First-principles data

Q: What does WC give for Hf3AgCu2Zn3 (P-62m)?
A: The mean density of states in a window of roughly ±0.2 eV centred on E_F is 0.650 states/eV per atom.

Q: What does r2SCAN meta-GGA give for tetragonal Al2 Ti1 W2 (P4/mbm)?
A: The mean density of states in a window of roughly ±0.2 eV centred on E_F is 0.318 states/eV per atom, the Voigt–Reuss–Hill shear modulus is 122.6 GPa, the E_VRH is 303.5 GPa, the c11 is 330.6 GPa, the c12 is 114.4 GPa and the c13 is 130.8 GPa.

Q: What does r²SCAN-L give for monoclinic Se1 Te1 (C2/m)?
A: The mean density of states in a window of roughly ±0.2 eV centred on E_F is 0.332 states/eV per atom.

Q: What does HSE06 hybrid DFT give for delta-Pd2Al3 (P-3m1)?
A: The mean density of states in a window of roughly ±0.2 eV centred on E_F is 0.196 states/eV per atom.

Q: What does r2SCAN meta-GGA give for SnGe7C2 (I-4m2) (+1.5% uniaxial strain along [100], other dimensions held) (remark: doubtful)?
A: The mean density of states in a window of roughly ±0.2 eV centred on E_F is 0.146 states/eV per atom.

Q: What does r²SCAN+SOC give for hexagonal Au1 Ga1 Hf1 (P-62m) (on the lattice of HfRhGa)?
A: The mean density of states in a window of roughly ±0.2 eV centred on E_F is 0.492 states/eV per atom.

Task: estimate the HSE06 hybrid DFT result for tetragonal Fe1 Ir2 Mo1 (P4/mmm) (-2.4% uniaxial strain along [001]).
Answer: mean density of states in a window of roughly ±0.2 eV centred on E_F 0.427 states/eV per atom, Fermi-surface average of v_F 4.963 10⁵ m/s, energy relative to the unstrained structure 11.82 meV/atom and σ_uniaxial (tensile > 0) -11.36 GPa

Q: What does SOGGA give for Cs2CrClBr5 (I4mm)?
A: The mean density of states in a window of roughly ±0.2 eV centred on E_F is 1.010 states/eV per atom, the spin polarization around the Fermi energy is 76.27 % and the maximum site-projected spin moment is 2.272 μ_B.

Task: estimate the DFT-LDA result for IrF4 (Fdd2).
Answer: mean density of states in a window of roughly ±0.2 eV centred on E_F 0.744 states/eV per atom and spin polarization around the Fermi energy -82.10 %

Q: What does r2SCAN meta-GGA give for monoclinic Mo1 Se4 Ta2 (C2/m)?
A: The mean density of states in a window of roughly ±0.2 eV centred on E_F is 0.512 states/eV per atom.

Task: estimate the WC result for oP10-iron tetraboride (+3% uniaxial strain along [010]).
Answer: mean density of states in a window of roughly ±0.2 eV centred on E_F 0.340 states/eV per atom

Task: estimate the DFT-LDA result for tetragonal In1 Mg1 Zr1 (P4/nmm).
Answer: mean density of states in a window of roughly ±0.2 eV centred on E_F 0.623 states/eV per atom

Q: What does DFT (PBEsol) give for V3Co2 (C2/c) (on the lattice of Mn3Co2)?
A: The mean density of states in a window of roughly ±0.2 eV centred on E_F is 1.141 states/eV per atom.

Task: estimate the rVV10 result for 1T-niobium disulphide (at 1.5 GPa).
Answer: mean density of states in a window of roughly ±0.2 eV centred on E_F 0.629 states/eV per atom and Fermi-surface average of v_F 4.272 10⁵ m/s

Q: What does LAK give for rhombohedral ordered Mo1.5W1.5Si (R32) (+1% biaxial strain in the (0001) plane)?
A: The mean density of states in a window of roughly ±0.2 eV centred on E_F is 0.429 states/eV per atom.

Task: estimate the DFT (PBEsol) result for cubic Fe3 Mn1 N4 (P-43m).
Answer: mean density of states in a window of roughly ±0.2 eV centred on E_F 0.956 states/eV per atom, spin polarization around the Fermi energy -7.80 % and maximum site-projected spin moment 0.282 μ_B

Q: What does DFT-LDA give for orthorhombic Ge1 Hf2 Si2 Ta1 (Cmmm)?
A: The mean density of states in a window of roughly ±0.2 eV centred on E_F is 0.482 states/eV per atom.

Task: estimate the r²SCAN+rVV10 result for tetragonal Co2 Ga2 Ir1 Ni3 (P-4m2).
Answer: mean density of states in a window of roughly ±0.2 eV centred on E_F 0.565 states/eV per atom, spin polarization around the Fermi energy -46.25 % and maximum site-projected spin moment 1.773 μ_B

Q: What does LAK give for half-Heusler MgCuSb (F-43m) (+3% biaxial strain in the (001) plane, other dimensions held)?
A: The mean density of states in a window of roughly ±0.2 eV centred on E_F is 0.138 states/eV per atom, the energy relative to the unstrained structure is 14.57 meV/atom and the mean in-plane normal stress in the tension-positive convention is 3.843 GPa.

Task: estimate the MS1 result for tetragonal Cr2 Fe1 Ni2 Pt1 (P4mm).
Answer: mean density of states in a window of roughly ±0.2 eV centred on E_F 0.818 states/eV per atom, spin polarization around the Fermi energy 11.12 % and maximum site-projected spin moment 2.852 μ_B

Q: What does HSE06 hybrid DFT give for tetragonal Ba2 O6 Sn1 Ta1 (P4/mmm)?
A: The mean density of states in a window of roughly ±0.2 eV centred on E_F is 0.076 states/eV per atom, the Voigt–Reuss–Hill shear modulus is 81.74 GPa, the E_VRH is 200.8 GPa, the c11 is 296.4 GPa, the c12 is 82.51 GPa and the c13 is 56.32 GPa.

Task: estimate the DFT (PBEsol) result for Rh2RuAl4 (R3m) (+2% biaxial strain in the (0001) plane, other dimensions held) (remark: doubtful: the average over energy may be far from the value at the Fermi level itself, and can even change the other way).
Answer: mean density of states in a window of roughly ±0.2 eV centred on E_F 0.695 states/eV per atom

Q: What does r2SCAN meta-GGA give for hexagonal dinickel germanide (P-62m) (+2% biaxial strain in the (0001) plane)?
A: The mean density of states in a window of roughly ±0.2 eV centred on E_F is 0.418 states/eV per atom, the energy relative to the unstrained structure is 6.574 meV/atom and the mean in-plane normal stress in the tension-positive convention is 4.138 GPa.

Q: What does r2SCAN meta-GGA give for Y2MnIr4As3 (P-4m2) (remark: not the ground state)?
A: The mean density of states in a window of roughly ±0.2 eV centred on E_F is 0.436 states/eV per atom, the spin polarization around the Fermi energy is -31.81 % and the maximum site-projected spin moment is 3.575 μ_B.

Task: estimate the HSE06 hybrid DFT result for orthorhombic Ga1 Ti3 (Cmcm) (on the lattice of Ti3Pb) (remark: doubtful: the average over energy may be far from the value at the Fermi level itself, and can even change the other way).
Answer: mean density of states in a window of roughly ±0.2 eV centred on E_F 0.483 states/eV per atom

Task: estimate the GFN1-xTB (tight binding) result for trigonal B4 N1 P2 Sb1 (P3m1).
Answer: mean density of states in a window of roughly ±0.2 eV centred on E_F 0.114 states/eV per atom

Task: estimate the SCAN result for trigonal Cl6 Hf2 Na1 (P-31m).
Answer: mean density of states in a window of roughly ±0.2 eV centred on E_F 0.860 states/eV per atom

Q: What does r2SCAN meta-GGA give for orthorhombic In3 Ni5 (Cmmm) (-1.6% biaxial strain in the (010) plane)?
A: The mean density of states in a window of roughly ±0.2 eV centred on E_F is 0.569 states/eV per atom, the energy relative to the unstrained structure is 4.593 meV/atom and the mean in-plane normal stress in the tension-positive convention is -3.457 GPa.

Task: estimate the DFT (PBEsol) result for tetragonal Ag3 Al4 Ge1 La2 (P-4m2).
Answer: mean density of states in a window of roughly ±0.2 eV centred on E_F 0.411 states/eV per atom

Q: What does WC give for orthorhombic ordered Nb0.5Ta0.5 (Cmmm)?
A: The mean density of states in a window of roughly ±0.2 eV centred on E_F is 1.447 states/eV per atom and the Fermi-surface average of v_F is 5.254 10⁵ m/s.

Q: What does r2SCAN meta-GGA give for monoclinic B1 C1 Sc6 (P2/m) (-0.8% biaxial strain in the (001) plane)?
A: The mean density of states in a window of roughly ±0.2 eV centred on E_F is 1.026 states/eV per atom, the energy relative to the unstrained structure is 1.522 meV/atom and the mean in-plane normal stress in the tension-positive convention is -1.394 GPa.

Task: estimate the r²SCAN+rVV10 result for cubic perovskite calcium ruthenium trioxide.
Answer: mean density of states in a window of roughly ±0.2 eV centred on E_F 0.222 states/eV per atom, spin polarization around the Fermi energy -73.66 % and maximum site-projected spin moment 1.265 μ_B